HgMnS2 (P-4m2) by hybrid DFT (HSE06) -> computed band gap 2.0 eV
Ba2YCl7 (P21/c) by hybrid DFT (HSE06) -> computed band gap 6.2 eV
NaNbO2 (P63/mmc) by DD-r²SCANH with spin-orbit coupling -> computed band gap 2.4 eV
PbHf2O5 (Amm2) by hybrid DFT (HSE06) -> computed band gap 3.7 eV
CsSn2O3F3 (F-43m) by hybrid DFT (HSE06) -> computed band gap 3.9 eV
AgBe3AlS5 (P31m) by hybrid DFT (HSE06) -> computed band gap 3.3 eV
K2MoSe4 (P21/m) by an optimally tuned hybrid with spin-orbit coupling -> computed band gap 2.0 eV
Na2LiNbO4 (P2/c) by DD-r²SCANH with spin-orbit coupling -> computed band gap 7.1 eV